{"compound": "monoclinic Bi2SrBaO2Te3", "space_group": "No. 8", "method": "MACE-MPA-0 (machine-learned potential)", "lowest Γ-point phonon frequency excluding acoustic modes (imaginary reported as negative) [cm-1]": 42.38}